Computed values

At the LAK on r2SCAN geometries level, an O atom (bonded to 4 In; 3.52 Å from the defect) at an O vacancy holding two H (charge 0; as two H on metals; the missing O was bonded to 2 In and 2 Zn; nearest metals In at 1.9 Å, In at 2.2 Å, Zn at 2.3 Å, Zn at 2.3 Å and Ga at 3.4 Å) in low-density non-crystalline InGaZnO₄ (mass density 5.24 g/cm³) (remark: such values missed their lab check; a learned potential made the glass) shows a nuclear quadrupole coupling constant C_Q of ¹⁷O of -2.07 MHz.
At the PBE0-D3(BJ) level, the gas-phase reaction RuI3 → RuI2 + I shows a R(Ru-I_LG) in the reactant, LG = leaving group of 2.523 Å, a total Mayer-Wiberg bond order to the leaving ligand of 0.92, a relaxed force constant of the breaking bond of 178 N/m, a sum of Bader atomic charges over the leaving ligand in the reactant of -0.26 e and a vertical electronic dissociation energy (unrelaxed fragments) of 240 kJ mol⁻¹.
According to DFT-r2SCAN, Al substituting for Si at the coincidence interface of B20 CoSi(001) with Ti-terminated TiN(111) (substituting on the most open Si site, one solute atom per 1.15 nm², matched at 6:15 surface cells, rotated by 0°, TiN strained by 1.5% and -2.4%) (remark: not checked against measurements; an idealized interface, with no sites tried inside the TiN; the host has moments that may be an artifact; the interface was relaxed in a higher electronic state) has a ΔE_seg from a substitutional site in bulk CoSi (negative = attractive) of -0.17 eV.
According to RPBE//rev-vdW-DF2, the reaction AlH3(N(CH3)3)* → AlH3* + N(CH3)3* on Al-terminated RuAl(100) precovered with 1.9 tmm per nm² (1.07 nm² cell, tmm: trimethylenemethane) (remark: no saddle was found on the path) has a top of the proposed energy profile, referenced to the adsorbed reactant of 0.63 eV, an E_max(proposed path) − E(gas-phase reactant) of -0.43 eV and a coverage-induced shift of the proposed path's energy maximum (vs. clean surface, gas-phase reference) of 0.24 eV.
According to DFT-HSE06, the F_O defect in a-In-Ga-Zn-O with a cation ratio of In:Ga:Zn = 10:1:1 (at an O site originally bonded to Ga at 1.84 Å, In at 2.04 Å, In at 2.14 Å, Fermi level at the conduction band minimum, against ½F2 and ½O2) (remark: a learned potential made the glass; not checked against measurements; one site in one model; includes a lasting rearrangement of the glass) has a charged-state formation energy (q = -1) of 0.58 eV.
According to PBEsol on rescaled r2SCAN geometries (VASP), N_Ge at the (111) intrinsic stacking fault in Ge [Fd3̄m, No. 227] (charge 0, with its carrier, as in a heavily doped crystal) (remark: not checked against measurements) has a ΔE_seg (site adjacent to the fault plane, nearest position, negative = segregation favored) of -0.055 eV.
According to rev-vdW-DF2, I_Si in Mo₃Si(110) (Si termination, depth 3.2 Å) has an I height above the topmost atoms of the clean surface of -3.18 Å, an off-center displacement of I of 0.06 Å, a nearest-neighbor I–Mo distance of 2.71 Å, a q_Bader(I) of -0.61 e and a largest atomic displacement in the host lattice of 0.19 Å.
At the r2SCAN+rVV10 level, a freestanding Hf₀.₅Zr₀.₅O₂ membrane with (011) faces and 8 cation layers, derived from the polar oIII polymorph (Pca2_1) (polar axis c, Hf and Zr in alternate planes, at -1.5% biaxial strain, bare, faces named by its polarization as cut) (remark: not checked against measurements; the film left that phase as it relaxed, and what it became depends on the search) shows a mean cation q_Bader (cation layer 1 from the +P face) of 2.61 e, a mean cation q_Bader (cation layer 2 from the +P face) of 2.64 e, a mean cation q_Bader (cation layer 3 from the +P face) of 2.65 e, a mean cation q_Bader (cation layer 4 from the +P face) of 2.66 e, a mean cation q_Bader (cation layer 5 from the +P face) of 2.66 e and a mean cation q_Bader (cation layer 6 from the +P face) of 2.65 e.
At the DFT (LDA) level, a perovskite superlattice with SrTiO₃ and LaAlO₃ layered parallel to the (001) plane (2 and 2 cation planes in turn, stress-free, space group P4bm, pseudocubic axes a ≤ b) (remark: the same calculation in r2SCAN+rVV10 missed its lab check; omits the quantum motion that keeps real SrTiO3 non-polar) shows an a-axis soft-mode frequency of 156 cm⁻¹, a soft-mode frequency along the b axis of 156 cm⁻¹, a c-axis soft-mode frequency of 142 cm⁻¹, a soft-mode share of the a-axis lattice permittivity of 0.34, a fractional soft-mode contribution to ε_ion along b of 0.34 and a soft-mode dielectric strength normalised to the sum over all polar phonons (E ∥ c) of 0.32.
According to DFT-HSE06, defect complex of an oxygen vacancy and an added nitrogen atom near the a-HfO₂/a-InGa₃Zn₂O₈ heterointerface (0.7 Å into the amorphous InGa3Zn2O8 from interface 1) (remark: one site in one model; a nearby site is lower; a lower state of another sort isn't counted; a lower structure may be missing; includes a wider rearrangement of the stack; not checked against measurements) has a passivation reaction energy at the midgap Fermi level of amorphous InGa₃Zn₂O₈, chemical potential set by N₂ molecules (negative if exothermic) of 0.09 eV and an energy change on passivation from NH₃, evolving 3/2 H₂, with the Fermi level at midgap of amorphous InGa₃Zn₂O₈ (exothermic < 0) of 1.21 eV.
At the HSE06-D3(BJ)//r2SCAN+rVV10 level, the etch step (*Si)2(*SiBr)SiBr + HBr(g) → (*Si)(*SiBr)SiBr2 + *SiH (HBr breaking the Si-Si back bond) on Si(100)-(2×1) passivated with one Br per dimer atom (two per dimer) (1.18 nm² cell) (remark: r2SCAN+rVV10 missed its lab check on barriers; a higher saddle may lie on the way; other bonds change too; the product probably lies well above its usual form) shows an energy barrier for the back reaction of 1.01 eV.
According to rev-vdW-DF2, an ordered monolayer of the alkyne C20H38 (R-C≡CH → RCC* + ½ H2, R = octadecyl) on bare Au(111) surface (4.58 molecules per nm², 1 per cell) (remark: not checked against measurements; without the herringbone reconstruction) has a SAM formation energy per molecule vs the unfunctionalized surface and gas-phase precursor (negative if exothermic) of -1.29 eV, an areal reaction energy ΔE/A (uncoated surface and gas as reference, ΔE < 0 favorable) of -5.9 eV/nm² and a substrate workfunction (WF) before SAM deposition of 5.44 eV.
According to rev-vdW-DF2//r2SCAN+rVV10, the removal of one surface atom as Cu(g) on initially bare Cu(111), after adsorbing 4.6 Br per nm² (0.66 nm² cell) (remark: not checked against measurements; an upper bound) has a minimum removal energy over the sites sampled, any ligands coming from the surface of 4.04 eV.
At the HISS level, one added water molecule (whole or as two hydroxyls) in amorphous In-Ga oxide (In:Ga = 3:1) (at a site beside a void where it rests at charge 0 as two hydroxyls, with O bonded to Ga at 1.94 Å, In at 2.18 Å, and O bonded to In at 2.21 Å, In at 2.23 Å, Fermi level at the conduction band minimum, against water vapour) (remark: a learned potential made the glass; not checked against measurements, and a related check on crystals missed; without dispersion; one site in one model) shows a charged-state formation energy (q = 0) of -1.31 eV.
According to harmonic transition-state theory on RPBE//rev-vdW-DF2, the elementary step Ir(CH₂CHCH₂)₂* + * → Ir(CH₂CHCH₂)(CH₂CHCH)* + H* on Ir(111) (remark: the barrier may be far too high, as the path may not begin at the reactant's lowest pose) has a base-10 logarithm of the forward reaction rate constant in s⁻¹ at 200 °C of 7.1, a base-10 logarithm of the forward reaction rate constant in s⁻¹ at 300 °C of 8.1, a base-10 logarithm of the forward reaction rate constant in s⁻¹ at 400 °C of 8.9 and a lg(k_rev/s⁻¹) at 300 °C, site-normalised, unit coverages of 5.0.
At the DFT-HSE06 level, wurtzite GaN alloyed with Sr and Sn at 4.17% and 4.17% of the cation sites, respectively (stress-free, one quasi-random Ga44Sr2Sn2N48 cell) (remark: this method missed its lab check) shows a calculated VBM–CBM gap (counting any defect levels) of 2.69 eV.